| Formula | System | Method | Remark | Initial-state contribution to the O 1s binding energy shift from the average over O atoms in the defect-free film [eV] | Initial-state O 1s core-level binding energy shift relative to the same atom in the defect-free structure [eV] |
|---|---|---|---|---|---|
| amorphous InGaZnO4 (cooled at 270 K/ps) | O atom (neighbours Zn at 1.91 Å (which has 5 O), Zn at 2.03 Å (3 O), In at 2.09 Å (5 O), Zn at 2.36 Å (5 O); 2.6 Å from the defect) at interstitial H (charge -1; as H on metal; nearest metals Zn at 1.6 Å, In at 1.8 Å, Zn at 3.0 Å, Ga at 3.2 Å and In at 3.3 Å) | r2SCAN | not checked against measurements; a learned potential made the glass; usually not the lowest form at this charge; includes a lasting rearrangement of the glass; without the cell's charged background, about 0.2 eV higher per unit of positive charge; with the core hole its sign may differ | -1.03 | -0.85 |